Simulation summary

Q: What does RPBE give for Rh(111)-supported Ta5 cluster (prior to any reaction with the substrate) (remark: the same calculation in r2SCAN+rVV10 missed its lab check)?
A: The heaped or upright form energy, taken relative to the flat-lying form is 0.79 eV.